We ran PBEsol+U on Heusler DyPd2Pb and found that its density of states within about 0.2 eV of the Fermi energy is 2.194 states/eV per atom, its mean carrier speed at the Fermi energy is 1.382 10⁵ m/s, its spin polarisation near the Fermi level is -76.62 % and its maximum spin magnetic moment on a single atom is 4.845 μ_B.

We ran LAK on Hf2OF5 [#71] and found that its density of states within about 0.2 eV of the Fermi energy is 0.348 states/eV per atom.

We ran r²SCAN on Cu2PbTe3 [#44] (on the lattice of Cu2SnTe3) and found that its density of states within about 0.2 eV of the Fermi energy is 0.468 states/eV per atom.

We ran r²SCAN on LaZrAgN [#63] (+1% biaxial strain in the (100) plane) and found that its density of states within about 0.2 eV of the Fermi energy is 0.514 states/eV per atom, its strain energy per atom is 2.263 meV/atom and its mean biaxial stress (tension positive) is 1.964 GPa.

We ran r²SCAN-L on Ta2WMoN4 [#156] (at 4 GPa) and found that its density of states within about 0.2 eV of the Fermi energy is 0.308 states/eV per atom.

We ran GGA-PBEsol on Fe3NiSi4 [#146] (at 7.5 GPa) and found that its density of states within about 0.2 eV of the Fermi energy is 0.505 states/eV per atom, its spin polarisation near the Fermi level is -51.38 %, its maximum spin magnetic moment on a single atom is 0.631 μ_B, its magnetocrystalline anisotropy energy (positive for an easy axis) is -0.015 meV/atom, its uniaxial magnetocrystalline anisotropy constant Ku (positive for easy axis) is -0.230 MJ/m³ and its orbital magnetic moment of the most magnetic element is 0.015 μ_B.

When TiNbTe [P4/nmm] is calculated with SOGGA, the density of states within about 0.2 eV of the Fermi energy is 0.822 states/eV per atom.

We ran rev-vdW-DF2 on ScSbSeTe2 [#166] and found that its density of states within about 0.2 eV of the Fermi energy is 0.168 states/eV per atom.

We ran WC on PdAu2In [P3m1] (-0.75% uniaxial strain along [11-20]) and found that its density of states within about 0.2 eV of the Fermi energy is 0.359 states/eV per atom, its mean carrier speed at the Fermi energy is 7.502 10⁵ m/s, its strain energy per atom is -0.018 meV/atom and its axial stress under uniaxial loading (tensile positive) is 0.002 GPa.

We ran MS-PBEl on Ca2ZrSnPN3 [#6] and found that its density of states within about 0.2 eV of the Fermi energy is 0.034 states/eV per atom.

When Ni3Ga [I4/mmm] is calculated with LDA, the density of states within about 0.2 eV of the Fermi energy is 1.261 states/eV per atom and the mean carrier speed at the Fermi energy is 1.885 10⁵ m/s.

When Pt2Cu2Al [#166] is calculated with r²SCAN+rVV10, the density of states within about 0.2 eV of the Fermi energy is 0.545 states/eV per atom.

When Ta3Ni [#223] is calculated with HSE (remark: doubtful: the average over energy may be far from the value at the Fermi level itself, and can even change the other way), the density of states within about 0.2 eV of the Fermi energy is 0.587 states/eV per atom.

When Pt3TeS3Se2 [#156] (-1% biaxial strain in the (0001) plane) is calculated with rev-vdW-DF2, the density of states within about 0.2 eV of the Fermi energy is 0.259 states/eV per atom, the strain energy per atom is 2.009 meV/atom and the mean biaxial stress (tension positive) is -1.720 GPa.

We ran GGA-PBEsol on Ru3Co4Ga [#123] and found that its density of states within about 0.2 eV of the Fermi energy is 1.353 states/eV per atom.

When LiRuSe3 [#148] is calculated with r²SCAN+rVV10, the density of states within about 0.2 eV of the Fermi energy is 0.756 states/eV per atom.

We ran HSE on Sr2AgSn [#11] and found that its density of states within about 0.2 eV of the Fermi energy is 0.547 states/eV per atom.

When Cr2FeGaN [P4/mmm] (+1.2% biaxial strain in the (001) plane) is calculated with HSE (remark: doubtful: the result may owe much to the strain of another method's geometry), the density of states within about 0.2 eV of the Fermi energy is 0.235 states/eV per atom and the spin polarisation near the Fermi level is -25.50 %.

When ζ′-Au5Sn (+1.5% biaxial strain in the (0001) plane) is calculated with mBEEF (remark: doubtful: the k-mesh, or the interpolation on it, may be too coarse), the density of states within about 0.2 eV of the Fermi energy is 0.299 states/eV per atom.

When CaAuGa6 [#123] (at 5 GPa) is calculated with MS2, the density of states within about 0.2 eV of the Fermi energy is 0.233 states/eV per atom.

We ran r²SCAN+D3(BJ)-ATM+SOC on V5W2 [R-3m] and found that its density of states within about 0.2 eV of the Fermi energy is 1.178 states/eV per atom.

When Sc2InTe [#166] is calculated with PBEsol+SOC, the density of states within about 0.2 eV of the Fermi energy is 0.499 states/eV per atom and the mean carrier speed at the Fermi energy is 4.188 10⁵ m/s.

We ran SCAN on TiW2Al6 [#21] (at 12 GPa) and found that its density of states within about 0.2 eV of the Fermi energy is 0.753 states/eV per atom.

When Ti3W3C4 [#156] is calculated with r²SCAN, the density of states within about 0.2 eV of the Fermi energy is 0.644 states/eV per atom.

When CoNi5 [#189] (-2% biaxial strain in the (0001) plane) is calculated with r²SCAN, the density of states within about 0.2 eV of the Fermi energy is 1.256 states/eV per atom, the spin polarisation near the Fermi level is -77.79 %, the maximum spin magnetic moment on a single atom is 2.007 μ_B, the strain energy per atom is 12.92 meV/atom and the mean biaxial stress (tension positive) is -10.11 GPa.

We ran GGA-PBEsol on V5Pd [P4/mmm] (+0.8% biaxial strain in the (001) plane) and found that its density of states within about 0.2 eV of the Fermi energy is 1.113 states/eV per atom, its strain energy per atom is 1.313 meV/atom and its mean biaxial stress (tension positive) is 2.300 GPa.

When Zr4NiGaN2 [P-6m2] (on the lattice of Ti4NiGaN2) is calculated with r²SCAN, the density of states within about 0.2 eV of the Fermi energy is 0.554 states/eV per atom.

When cubic niobium-three-tin (+2.4% uniaxial strain along [001]) is calculated with LDA, the density of states within about 0.2 eV of the Fermi energy is 1.268 states/eV per atom.

We ran r²SCAN+D3(BJ) on tantalum(IV) selenide [#42] (-2% biaxial strain in the (010) plane) and found that its density of states within about 0.2 eV of the Fermi energy is 0.760 states/eV per atom, its mean carrier speed at the Fermi energy is 2.761 10⁵ m/s, its strain energy per atom is 12.85 meV/atom and its mean biaxial stress (tension positive) is -4.765 GPa.

We ran optPBE-vdW on OsCuO3 [#148] (remark: doubtful: it relaxed to a cell whose proportions differ from the given one's by over 8%) and found that its density of states within about 0.2 eV of the Fermi energy is 0.750 states/eV per atom.

When PtAgCuAl [Pmmm] (+1.6% biaxial strain in the (001) plane) is calculated with SCAN, the density of states within about 0.2 eV of the Fermi energy is 0.342 states/eV per atom and the mean carrier speed at the Fermi energy is 7.639 10⁵ m/s.

When Ga3As2Sb [#164] (on the lattice of In3As2Sb) is calculated with SCAN, the density of states within about 0.2 eV of the Fermi energy is 0.494 states/eV per atom.